When Y3Ag in P4/mmm is calculated with r2SCAN meta-GGA, the reflectance at 450 nm is 46 %, the reflectance at 550 nm is 49 %, the reflectance at 633 nm is 54 % and the reflectance at 650 nm is 54 %.

We ran r2SCAN meta-GGA on YSc2Ga4 in Immm and found that its reflectance at 450 nm is 40 %, its reflectance at 550 nm is 45 %, its reflectance at 633 nm is 53 % and its reflectance at 650 nm is 54 %.

We ran r2SCAN meta-GGA on Cu₃Se₂ in No. 160 and found that its reflectance at 450 nm is 21 %, its reflectance at 550 nm is 23 %, its reflectance at 633 nm is 15 % and its reflectance at 650 nm is 13 %.

When PtAu₅ in No. 65 is calculated with r2SCAN meta-GGA, the reflectance at 450 nm is 53 %, the reflectance at 550 nm is 62 %, the reflectance at 633 nm is 65 % and the reflectance at 650 nm is 65 %.